Computed values

compound & case & theory & remark & calculated mean height above the valence band edge of the minority-spin impurity band in the forbidden gap [eV] & calculated onset of the impurity band in the gap (minority spin, VBM set to zero) [eV] & calculated top of the spin-down (minority) in-gap impurity band, referenced to the valence band top [eV] & in-gap impurity band (IB) occupancy for minority spin [%] & dopant (Al) contribution to the spin-minority defect band in the gap [%] & weight on the first coordination shell of Al of the minority-spin impurity band (IB) within the bandgap [%] \\
\hline
Al-substituted 4H-SiC (P63mc, dopant concentration 3.8×10²⁰ cm⁻³, 0.781% of C positions) & periodic array of neutral dopants, site beside 4 Si (quasi-cubic), at the undoped r2SCAN lattice, site symmetry 3m, no spin-orbit coupling & TASK on r²SCAN geometries & not checked against measurements; another form is close in energy, and other methods may prefer it & 1.30 & 1.07 & 1.62 & 67 & 20 & 31 \\